DFT results

amorphous In-Ga-Zn oxide (In:Ga:Zn = 4:1:1), In atom (with a share of the trapped electrons; neighbours O at 2.13, 2.23, 2.25 and 2.53 Å; nearest metal In at 2.96 Å; 1.79 Å from the defect) at an O vacancy (charge 0; the missing O was bonded to 4 In; nearest metals In at 1.8 Å, In at 2.1 Å, In at 2.2 Å, In at 2.8 Å and In at 3.5 Å) by HSE06 on r²SCAN geometries (remark: such values missed their lab check, which had only other elements; a learned potential made the glass; includes a lasting rearrangement of the glass; the sign means little, as η is near 1) -> nuclear quadrupole interaction constant C_Q(¹¹⁵In) 290 MHz, quadrupolar asymmetry parameter η$_{Q}$ 0.93
amorphous In-Ga-Zn oxide (In:Ga:Zn = 2:1:2), In atom (bonded to 4 O and 1 H; to 5 O without the defect; 2.13 Å from the defect) at an O vacancy holding one H (charge +1; as H on metal; the missing O was bonded to 2 In and 1 Zn; nearest metals In at 2.0 Å, Zn at 2.1 Å, In at 2.1 Å, Zn at 2.9 Å and Ga at 3.6 Å) by HSE06 on r²SCAN geometries (remark: such values missed their lab check, which had only other elements; a learned potential made the glass; the sign means little, as η is near 1) -> nuclear quadrupole interaction constant C_Q(¹¹⁵In) 236 MHz